Computed values

Li(NH3)BH4 (space group Pnma) | r²SCAN+rVV10 shifted to the HSE06 gap | zero-frequency electronic refractive index: 1.49 | high-frequency dielectric constant: 2.21 | index of refraction n for 589 nm light: 1.50 | long-wavelength refractive-index anisotropy: 0.022 | Δn at 589 nm: 0.022 | Abbe number (ν_d): 55
Tl3CuF6 (space group I4/mmm) | r²SCAN+U | magnetic moment: 0.00 μB per atom